Calculated properties

Q: What does HSE give for CuHg2GaTeS3 [Cm, #8] (remark: doubtful: it includes the strain energy of another functional's geometry)?
A: The alloy formation enthalpy from the I-42m parent compounds CuHg2GaS4 and CuHg2GaTe4 is 26.16 meV/atom.